Calculated properties

Experimentally, SiO2 (amorphous) has an electron mass of 0.5 m_e (film, tunnelling effective mass, thermally grown thin oxide, Fowler-Nordheim tunnelling). At the LDA level, SiO2 [P1] (+2% biaxial strain in the (001) plane, other dimensions held) shows a CBM effective mass of 1.46 m_0.
According to r2SCAN, magnesium zinc chloride (MgZnCl4) [Cmmm, #65] has a CBM effective mass of 0.40 m_0.